Compound & Case & Functional & Remark & Ga 1s binding energy shift in the initial-state approximation, relative to the Ga mean in the pristine film [eV] & Initial-state Ga 1s core-level binding energy shift relative to the same atom in the defect-free structure [eV] \\
\hline
amorphous InGaZnO$_4$ cooled from the melt at 270 K/ps & Ga atom (bonded to 4 O; 2.98 Å from the defect) at an O vacancy (charge +2; the missing O was bonded to 1 In, 1 Ga and 1 Zn; nearest metals Zn at 2.1 Å, In at 2.5 Å, Ga at 3.0 Å, Ga at 3.1 Å and Ga at 3.5 Å) & r2SCAN & not checked against measurements; a learned potential made the glass; without the cell's charged background, about 0.2 eV higher per unit of positive charge; with the core hole its sign may differ & 0.12 & 0.31 \\